MACE-MPA-0 (machine-learned potential) run on Cs2AgCuO2 [C2/m] finished: min. optical phonon freq. at Γ (imag. as negative) = 32.70 cm⁻¹
PET-MAD-S 1.6 (machine-learned potential) run on TiTaS2 [Imm2] finished: min. optical phonon freq. at Γ (imag. as negative) = 135.7 cm⁻¹
PBE run on CsLaNF [R3m] finished: min. optical phonon freq. at Γ (imag. as negative) = 39.58 cm⁻¹
PET-OMat-S+D3(BJ) (machine-learned potential) run on ZrSnS4 [P2/m] finished: min. optical phonon freq. at Γ (imag. as negative) = 50.35 cm⁻¹